Simulation summary

| Formula | Space group | Case | Theory | Share of the lattice thermal conductivity that is tunnelling between modes at 300 K by the Boltzmann equation in a learned potential [%] | Share of the heat-carrying phonons' scattering that is by four-phonon collisions at 300 K by the Boltzmann equation in a learned potential [%] | Free path beyond which half of the heat is carried at 300 K by the Boltzmann equation in a learned potential [nm] | Lattice thermal conductivity along a at 300 K by the Boltzmann equation in a learned potential [W/(m K)] | Lattice thermal conductivity along b at 300 K by the Boltzmann equation in a learned potential [W/(m K)] | Lattice thermal conductivity along c at 300 K by the Boltzmann equation in a learned potential [W/(m K)] |
|---|---|---|---|---|---|---|---|---|---|
| Al₂MgN₄Si | Pmn2₁, orthorhombic | temperature: 300 | Boltzmann equation in PET-MAD, on a structure that the potential relaxed and DFT didn't | 0.30 | 1.9 | 223.3 | 88.43 | 95.20 | 94.69 |